Crystal; Space group; System; Method; Remark; Result
Mg3ZnO4; Pm-3m, cubic; -; N12-SX; -; calculated min. direct gap 5.546 eV
K2BaTa2O7; I4/mmm; -; r2SCAN+D3(BJ); -; static k value 36
MgCd3Zr4Zn4; I4mm, tetragonal; -; r2SCAN+SOC; -; mean atomic volume 19 Å^3/atom
SrCa2Bi2; P-3m1, trigonal; -; r²SCAN; doubtful; me* 0.14 m_0
Zn4As2IBr; I-4, tetragonal; -; rev-vdW-DF2; -; mean atomic volume 27 Å^3/atom
FeNi2ZnN; P4/mmm, tetragonal; -; PBEsol+DMFT; -; "highest long-lived on-site d-electron moment in the paramagnetic (PM) phase 1.826 μB; max. instantaneous d moment 2.296 μB"
AuGaSSe; R3m; -; r2SCAN+D3(BJ); -; electronic density of states near the Fermi level (within about 0.2 eV) 0.433 states/eV per atom
Al4SeS3Cl4; P3m1, trigonal; -; PET-OMAD-S+D3(BJ) (machine-learned potential); -; E_f -1.3 eV per atom
VRu2; Immm, orthorhombic; -; MACE-MPA-0 (machine-learned potential); -; mean atomic volume 14 Å^3/atom
MgAl2HfO6; R3, rhombohedral; fixed MgSc2HfO6 cell; PBEsol; -; "mean nearest-neighbor separation 1.971 Å; avg. NN distance at the Al site (6 neighbors) 2.066 Å"
InNbO4; I-4m2, tetragonal; -; PBEsol; -; calculated band-gap energy 2.0 eV
As2Se3; P-3m1, trigonal; under biaxial strain of +2.4% in the (0001) plane, other dimensions fixed; SevenNet-l3i5+D3(BJ) (machine-learned potential); -; "elastic strain energy 8.387 meV/atom; average in-plane stress (tensile positive) 2.292 GPa"